Computed values

Within PBE, N_O (site 1 of 4) in GeO4PbSr in P2_12_12_1 (1 out of 16) (remark: doubtful) is found to have a largest spin moment on one atom of 0.538 μB.